Calculated properties

Formula; Symmetry; Method; Remark; Energy of mixing from AgCu2GaS4 and LiCu2GaS4 in the I-42m structure [meV/atom]
Ag1 Cu4 Ga2 Li1 S8; Amm2; optPBE-vdW; doubtful: it includes the strain energy of another functional's geometry; -3.484